| Formula | Symmetry | System | Method | Remark | Result |
|---|---|---|---|---|---|
| TiIr7 | No. 225 | nickel substituting for iridium (Ni_Ir) (next to 10 Ir and 2 Ti), 1 in every 28 substituted | DFT (r2SCAN) | - | electronic DOS in a window of about ±0.4 eV centered on the Fermi energy 0.708 states/eV per atom |
| Cr23C6 | Fm-3m | Be substituting for Cr (12-fold site), 1 in 23 | hybrid DFT (HSE06) | - | electronic DOS in a window of about ±0.4 eV centered on the Fermi energy 0.448 states/eV per atom |
| TiRhCo4 | No. 216 | - | BLYP | doubtful | electronic DOS in a window of about ±0.4 eV centered on the Fermi energy 1.317 states/eV per atom; degree of spin polarisation around EF -58.31 %; maximum atom-resolved spin moment 1.509 Bohr magnetons |
| MgWPt2 | No. 123 | neutral magnesium vacancy (V_Mg), simulation box of 32 atoms | rVV10 | - | electronic DOS in a window of about ±0.4 eV centered on the Fermi energy 0.484 states/eV per atom |
| La2Pt3InGe4 | P-4m2 | neutral Ge vacancy (site 3 of 3), 30-atom cell | hybrid DFT (HSE06) | - | electronic DOS in a window of about ±0.4 eV centered on the Fermi energy 0.320 states/eV per atom |
| Rh2CuGe | No. 225 | neutral nitrogen interstitial (N_i), simulation box of 32 atoms | OFR2 | - | electronic DOS in a window of about ±0.4 eV centered on the Fermi energy 0.424 states/eV per atom |
| Hf3Nb3TiC7 | No. 8 | neutral hafnium vacancy (V_Hf) (site 3 of 3), simulation box of 42 atoms | MS0 | - | electronic DOS in a window of about ±0.4 eV centered on the Fermi energy 0.254 states/eV per atom |
| Sr5AgO6 | No. 12 | neutral native strontium interstitial (Sr_i), simulation box of 36 atoms | DFT (r2SCAN) | doubtful: a label or description may not fit the structure that was computed | electronic DOS in a window of about ±0.4 eV centered on the Fermi energy 0.234 states/eV per atom |
| La2PdZn4Ga3 | P-4m2 | neutral Ga-on-La antisite, 30-atom cell | DFT (r2SCAN) | - | electronic DOS in a window of about ±0.4 eV centered on the Fermi energy 0.418 states/eV per atom |
| LuLaO2 | No. 166 | neutral lanthanum vacancy (V_La), simulation box of 28 atoms | hybrid DFT (HSE06) | - | electronic DOS in a window of about ±0.4 eV centered on the Fermi energy 0.209 states/eV per atom |
| YAuSi | No. 186 | neutral yttrium vacancy (V_Y), simulation box of 24 atoms | WC | - | electronic DOS in a window of about ±0.4 eV centered on the Fermi energy 0.462 states/eV per atom |
| MgCu5O8 | I-4m2 | - | DFT-PBEsol | not the ground state | electronic DOS in a window of about ±0.4 eV centered on the Fermi energy 0.640 states/eV per atom; degree of spin polarisation around EF 29.67 %; maximum atom-resolved spin moment 0.735 Bohr magnetons |
| SrY2Ag2Al7 | R-3m | - | hybrid DFT (HSE06) | - | electronic DOS in a window of about ±0.4 eV centered on the Fermi energy 0.322 states/eV per atom |
| La2Ni4GaSi3 | No. 115 | neutral gallium-on-silicon antisite (Ga_Si) (4-fold site), simulation box of 30 atoms | HSE12s | - | electronic DOS in a window of about ±0.4 eV centered on the Fermi energy 0.546 states/eV per atom |
| ScCrO4 | No. 63 | vanadium substituting for chromium, 1 in every 6 substituted | DFT (r2SCAN) | - | electronic DOS in a window of about ±0.4 eV centered on the Fermi energy 0.266 states/eV per atom; degree of spin polarisation around EF 99.94 %; total spin magnetic moment of the cell 5 Bohr magnetons; maximum atom-resolved spin moment 0.847 Bohr magnetons |
| alpha-NbPd3 | - | hafnium substituting for niobium (Hf_Nb), 1 in every 9 substituted | DFT-PBEsol | - | electronic DOS in a window of about ±0.4 eV centered on the Fermi energy 0.474 states/eV per atom |